SiH2(NHtBu)2 adsorbed on bare Ti(0001), molecular adsorbate, areal density 0.64 nm⁻² by r2SCAN+rVV10 (remark: this method missed its lab check; the slab's magnetism is unchecked; the slab's magnetism is probably much exaggerated; at best metastable, as a reacted form is lower in r2SCAN+rVV10) -> binding energy to the surface (negative if bound) -2.85 eV
amorphous SiBCN with 8% H (modelled as Si28B24N54C8H10), reaction B-C + CH3OH → B-OCH3 + H-C of one molecule with one B-C bond, at one 1.6 Å bond picked as typical, with the attacked B bonded to 2 N and 1 C, and the leaving C to 4 B at angles of 108°, 118° and 119° to the bond by transition-state theory on r2SCAN+rVV10 (remark: not checked against measurements; the glass is a bond-switching model; no tunnelling or back reaction) -> pre-exponential factor including the ZPE term at 25 °C (log10 of the value in s⁻¹) 11.8, pre-exponential factor including the ZPE term at 400 °C (log10 of the value in s⁻¹) 10.8, pre-exponential factor including the ZPE term at 900 °C (log10 of the value in s⁻¹) 10.4
the reaction CH3OH* → CH2OH* + H* on Ir(211) precovered with 1.8 CH2CHCH2 per nm², 1.09 nm² cell by rev-vdW-DF2 -> carbon-hydrogen distance in the activated complex (bond being broken) 1.39 Å, TS imaginary mode frequency with a frozen slab (absolute value) 674 cm^-1, net Bader charge of the adsorbate at the transition state 0.04 e, ZPE(TS) − ZPE(reactant state) -0.13 eV
bare Pd(111) facet, reaction CoCp(CO)2 → Co(C5H5)(CO)* + CO* (dissociative adsorption), 1.05 nm² supercell by RPBE//r2SCAN+rVV10 (remark: not checked against measurements; its electronic state is in doubt) -> energy of adsorption before reaction, with negative values for bound states -0.64 eV, reaction energy relative to the separated reactants -1.21 eV
bilayer with HfSe2 below and HfSSe above, AbC BaC stacking, HfSSe layered Se-Hf-S from the bottom, stacking listed bottom to top, anions in uppercase, layers strained to a common in-plane lattice constant by rev-vdW-DF2 (remark: not checked against measurements) -> vacuum-aligned VBM (upper-side vacuum) -5.623 eV, energy of the conduction band bottom with the top-side vacuum level set to zero -5.246 eV
elementary step HfI4(ads) + SiCl3(ads) → HfI3(ads) + SiCl3I(ads) on Si-terminated HfSi(210) (b < c < a axis setting) by harmonic transition-state theory on RPBE//rev-vdW-DF2 (remark: close to its periodic image, so may depend on the cell's size; the barrier may be too low, as DFT didn't follow the whole path; a much lower path may exist) -> log10 k_fwd (s⁻¹ per site, unit coverages) at 200 °C -6.4, log10 k_fwd (s⁻¹ per site, unit coverages) at 300 °C -3.1, log10 k_fwd (s⁻¹ per site, unit coverages) at 400 °C -0.8
amorphous phase of In-Ga-Zn-O with 1:2:1 cation stoichiometry, Zn atom (bonded to 4 O; 2.70 Å from the defect) at interstitial H (charge -1; as H on metal; nearest metals Ga at 1.6 Å, Ga at 2.7 Å, Zn at 2.7 Å, Zn at 3.0 Å and Zn at 3.3 Å) by r2SCAN meta-GGA (remark: not checked against measurements; a learned potential made the glass; usually not the lowest form at this charge; without the cell's charged background, about 0.2 eV higher per unit of positive charge; with the core hole its sign may differ) -> initial-state Zn 1s core-level binding energy shift relative to the Zn average in the defect-free film -0.66 eV, initial-state chemical shift of the Zn 1s XPS binding energy from the same atom's defect-free value -0.21 eV
W–Cl bond cleavage (WCl* → W* + Cl*) on the O-covered (14.5 atoms/nm²) Si termination of tetragonal WSi2(112), supercell area of 1.24 nm² by harmonic transition-state theory on r2SCAN+rVV10//rev-vdW-DF2 (remark: the same calculation in rev-vdW-DF2 missed its lab check on clean surfaces' barriers; the surface itself rearranges; the layer rearranges into a higher form than its reference, and a lower one may exist; the layer has a lower arrangement that the search missed; the barrier may be too high, as the path starts above the reactants' lowest state; may include a further rebuilding of the surface; no saddle, and the path may rise further) -> log10 of the forward rate constant in s⁻¹ at 200 °C 0.5, log10 of the forward rate constant in s⁻¹ at 300 °C 2.5, log10 of the forward rate constant in s⁻¹ at 400 °C 4.0
bare Nb(110), ordered monolayer of the amine C12H27N (R-NH2 → RNH2*, R = dodecyl), 3.72 molecules per nm², 2 per cell by rev-vdW-DF2 (remark: this kind of calculation missed its lab check) -> coating thickness t (highest atom of the surface before coating to highest atom of the monolayer, H ignored) 12.3 Å
amorphous phase of In-Ga-Zn-O with 3:2:1 cation stoichiometry, O atom (bonded to 2 In and 1 Zn at 1.92 to 2.12 Å), sample 3, generated by quenching, no defect introduced by LAK on r2SCAN geometries (remark: such values missed their lab check; a learned potential made the glass) -> oxygen-17 quadrupolar coupling C_Q 3.16 MHz
hexagonal germania, Be_Ge center by r2SCAN meta-GGA (remark: the spin is unsure) -> number of unpaired electrons in the +3 charge state 1, number of unpaired electrons in the +2 charge state 2, number of unpaired electrons in the -1 charge state 1, number of unpaired electrons in the -2 charge state 0.0, m_loc(Be), q = +3, PAW-sphere projection 0.01 Bohr magnetons, m_loc(Be), q = +2, PAW-sphere projection 0.00 Bohr magnetons
S(O)2(OH)(OOH) + Si(SiH3)4 reaction yielding H2SO4 + Si(SiH3)3(OSiH3) in water, pure water as a continuum only, non-dissociated solutes at 1 mol/L by PBE0-D3(BJ)/SMD//B3LYP-D4 (remark: checked against only a few measurements) -> reaction Gibbs energy Δ_rG at 25 °C -460.7 kJ/mol
a single Re adatom on bare monoclinic HfO2(-111), unreacted with the surface by HSE06+D3(BJ)//r2SCAN+rVV10 (remark: the same calculation in r2SCAN+rVV10 missed its lab check; rests on an intact structure that is metastable against reacting with the surface) -> atomic binding energy to the surface, referenced to the atom in vacuum (positive if bound) 1.74 eV
intermediate in the aqueous cleavage of the Si-H bond of Si(OSiH3)2(SiH3)-H (a cluster model of silicon's native oxide) by HF with H3O⁺, 3 further explicit waters, etchant at 1 mol/L, its parts already together, associative path; at this point: adduct by B3LYP-D4/C-PCM -> distance between the central Si and the leaving H 1.487 Å, Si–F distance to the incoming group 1.751 Å, bond angle between the newly attached and departing groups 90 deg
isolated slab with 8 metal-atom layers built from bulk ferroelectric Pca21 Hf0.5Zr0.5O2 in the (101) orientation, -3% in-plane biaxial strain, no adsorbates, polar axis along [001], Hf and Zr on alternating planes by r2SCAN+rVV10 (remark: not checked against measurements) -> longitudinal in-plane stress along the cell's 4.89 Å side in an equally strained bulk crystal (tension taken as positive) -13.33 GPa, transverse in-plane stress in an equally strained bulk crystal (⊥ to the cell's 4.89 Å side, tension taken as positive) -12.98 GPa, abs(σ_xy) of the bulk at equal strain (x ∥ 4.89 Å cell edge, xy = film plane) 0.07 GPa
cubic AlMo3 (#223), vacancy-mediated Mo self-diffusion, host-atom diffusion by r2SCAN meta-GGA (remark: not checked against measurements; an upper bound; activation energies built on it missed their lab check) -> activation energy for migration in three dimensions 3.52 eV
cubic gold (#225), unsupported (111) film with a thickness of 5 nm, made, 21-layer slab at 300 K, current in the [10-1] direction, from site projections within atomic spheres by r2SCAN meta-GGA -> proportion of the total ballistic conductance G_bal in atomic plane 7, counting from the top 4.8 %, proportion of the total ballistic conductance G_bal in atomic plane 8, counting from the top 4.8 %, proportion of the total ballistic conductance G_bal in atomic plane 9, counting from the top 4.7 %, proportion of the total ballistic conductance G_bal in atomic plane 10, counting from the top 4.8 %, proportion of the total ballistic conductance G_bal in atomic plane 11, counting from the top 4.7 %, proportion of the total ballistic conductance G_bal in atomic plane 12, counting from the top 4.8 %
hydroxylated hexagonal La2O3(0001), with 10.0 OH per nm², band of the O-H stretch of weakly hydrogen-bonded OH bonded to three La (one mode per cell) at the reacting site after the step O-H* + SiMe3(NMe2) → O-SiMe3* + HNMe2, 1.2 nm² cell by r2SCAN+rVV10 (remark: one of several forms of this termination; the product may have lower forms) -> mean bond length ⟨r⟩ of the stretching bonds 0.963 Å, k_∥ (Cartesian, interatomic, along the bond) 49.2 eV/Å², H-bond length d(H···C) 2.47 Å
Ta (P42/mnm), H migration by the interstitial mechanism, no tunneling, in the fastest direction, nearly isotropic by r2SCAN+rVV10 + harmonic transition-state theory on rescaled r2SCAN geometries and vibrations (remark: the same calculation in r2SCAN missed its lab check on activation energies) -> log₁₀[D(100 °C)/(m² s⁻¹)] -12.8, log₁₀[D(400 °C)/(m² s⁻¹)] -9.8, log₁₀[D(800 °C)/(m² s⁻¹)] -8.5, activation energy for diffusion from the Arrhenius slope at 400 °C 0.48 eV, log10 of the diffusion pre-exponential factor D_0 (m²/s) at 400 °C -6.1
gaseous HfF4(OMe2), name: (dimethyl ether)tetrafluorohafnium by G0W0@ωB97X-D3(BJ)//ωB97X-D3(BJ) (remark: not checked against measurements) -> binding energy of occupied level 13 counted down from the HOMO, degenerate levels counted once 22.8 eV, binding energy of occupied level 14 counted down from the HOMO, degenerate levels counted once 24.9 eV, binding energy of occupied level 15 counted down from the HOMO, degenerate levels counted once 33.8 eV, binding energy of occupied level 16 counted down from the HOMO, degenerate levels counted once 35.2 eV, binding energy of occupied level 17 counted down from the HOMO, degenerate levels counted once 36.0 eV
O vacancy close to the Si(001)/HfO2 interface, 2.7 Å into the amorphous HfO2 from interface 1, the upper (001) face of Si against HfO2, total charge 0, reaction: the O vacancy + H2 → 2 H on its cations by HISS (remark: one path at one site in one model; the H2 is bound to the site; a doubtful saddle; no saddle lies above both ends; not checked against measurements) -> apparent activation energy relative to the separated neutral site and gas-phase H2 0.65 eV
reaction Sc(Me-amd)Cp2* + H* → ScCp2* + HMe-amd* on Al/Sc-terminated Al3Sc(111) precovered with 6.9 H per nm², 2.03 nm² cell, HMe-amd: N,N'-dimethylacetamidine, Me-amd: N,N'-dimethylacetamidinate by optB88-vdW//rev-vdW-DF2 (remark: the same calculation in rev-vdW-DF2 missed its lab check on clean surfaces' barriers; the layer rearranges into a higher form than its reference, and a lower one may exist; the search may have missed a lower arrangement of the layer; only an estimate, as no saddle converged; the clean surface's cell may differ in width; the clean surface's value is doubtful) -> difference in gas-referenced transition-state energy between the covered and clean surfaces (covered − clean) 0.26 eV
SiH3CH3* dissociation into SiH2CH3* and H* on the Si-terminated (112) surface of tetragonal MoSi2 with 8.1 preadsorbed Cl atoms per nm², supercell area of 1.24 nm² by RPBE//rev-vdW-DF2 (remark: the layer has a lower arrangement that the search missed; the surface itself rearranges; the layer rearranges into a higher form than its reference, and a lower one may exist; may include a further rebuilding of the surface) -> apparent activation energy relative to the gas-phase reactant 2.69 eV
elementary step AlCl3* → AlCl2* + Cl* on CoAl(110) (Al/Co termination, CO precoverage 6.6 nm⁻²), supercell area of 0.91 nm² by rev-vdW-DF2 (remark: this method missed its lab check on clean surfaces' barriers; the layer rearranges into a higher form than its reference, and a lower one may exist; the saddle has no imaginary mode on a rigid slab) -> E_a from the adsorbed reactant 1.13 eV
amorphous In-Ga-O with In:Ga = 2:1, O atom (of a hydroxyl; neighbours In at 2.13 Å (which has 5 O), In at 2.14 Å (6 O); H at 0.977 Å; 0.98 Å from the defect) at interstitial H (charge +1; as a hydroxyl; nearest metals In at 2.6 Å, In at 2.8 Å, In at 2.8 Å, Ga at 3.3 Å and In at 3.6 Å), 1 eV smearing, energy calibration from the experimental ZnO peak position by r2SCAN with a full core hole (remark: such values missed their lab check; a learned potential made the glass) -> photon energy at which the O K-edge absorption cross section first reaches 0.25 Mb 532.59 eV, centroid energy of the O K-edge absorption spectrum between 528 and 548 eV 539.37 eV, O K-edge NEXAFS peak position (1st of 5) 533.6 eV, O K-edge NEXAFS peak energy (2nd peak out of 5) 536.5 eV, O K-edge absorption peak energy (3rd of 5 peaks) 537.8 eV, energy of the 4th of 5 peaks in the oxygen K-edge X-ray absorption spectrum 539.2 eV
Ru(0001) fully covered with fcc-site H, C atom (bonded to N and 3 C; one of 2 alike) of intact adsorbed SiH2(NHtBu)2, 0.63 nm⁻² coverage by r2SCAN ΔSCF on r2SCAN+rVV10 geometries (remark: its lab check passed, but had no case like this; at best metastable, as a reacted form is lower; a charge-transfer final state, so the main line may lie higher) -> BE(C 1s) relative to the Fermi edge with single-line experimental calibration 285.99 eV
HfO2 (polar orthorhombic Pca2₁) doped with Gd on 6.25% of the cation sublattice and charge-balanced by vacancies on 1.56% of O sites, polar-phase (001) in-plane lattice, ε_∥ = -3%, this phase in its lowest-energy epitaxial orientation, single quasirandom Hf30Gd2O63 supercell by r2SCAN+rVV10 -> CN_eff(Gd) 6.3, mean bond distance of Gd to its bonded neighbours 2.281 Å, CN_eff(Hf) 6.7, mean bond distance of Hf to its bonded neighbours 2.120 Å, CN_eff(O) 3.4, mean bond distance of O to its bonded neighbours 2.124 Å
interface-adjacent O vacancy for o-HfO2(100) on a-SiO2, 1.8 Å into the orthorhombic HfO2 from interface 1, at a site bonded to 3 Hf, Fermi level at the VBM of orthorhombic HfO2, against O2 molecules by r2SCAN meta-GGA (remark: one site in one model; the defect moves or rebonds away from this site; not checked against measurements) -> formation energy for a defect charge of +2 -1.61 eV
cubic trinickel aluminide (#221), AuCu₃-type structure, shear strain on (111) in [-1-12], with all other stresses allowed to relax by RPBE -> true shear stress at a shear strain of 1.4% 0.85 GPa, true shear stress at a shear strain of 3.5% 2.23 GPa, true shear stress at a shear strain of 7% 4.79 GPa, true shear stress at a shear strain of 10.5% 7.45 GPa, true shear stress at a shear strain of 14% 9.99 GPa
Ga dangling bond (backed by three N) with the Ga replaced by Mg, near the interface of Si3N4 on the polar faces of Al0.25Ga0.75N, cation-polar (0001) Al0.25Ga0.75N/Si3N4 interface #1, site 0.6 Å into Al0.25Ga0.75N by HISS (remark: one site in one model; a metastable level in HSE06; the defect moves or rebonds away from this site; the same calculation in HSE06 missed its lab check) -> Fermi level position above the Al0.25Ga0.75N VBM where the stable charge state changes between -1 and -2 3.49 eV
rhombohedral BTO (#160), Sn_Ba center, using elemental reference phases for the atomic chemical potentials by HSE06 hybrid DFT (remark: not checked against measurements) -> formation energy (E_F = E_g/2) 4.81 eV, equilibrium charge state for a mid-gap Fermi level 0.00 e, charge-state +2 formation energy (E_F at the VB maximum) 1.12 eV, charge-state 0 formation energy (E_F at the VB maximum) 4.81 eV
amorphous In-Zn-O with In:Zn = 5:1, O atom (bonded to 3 In and 1 Zn; 3.99 Å from the defect) at an O vacancy (charge 0; the missing O was bonded to 3 In; nearest metals In at 1.8 Å, In at 1.9 Å, In at 2.2 Å, Zn at 3.4 Å and Zn at 3.5 Å) by r2SCAN meta-GGA (remark: not checked against measurements; a learned potential made the glass; it may ionize in a larger cell; includes a lasting rearrangement of the glass; with the core hole its sign may differ) -> initial-state O 1s core-level binding energy shift relative to the O average in the defect-free film -0.24 eV, initial-state chemical shift of the O 1s XPS binding energy from the same atom's defect-free value 0.03 eV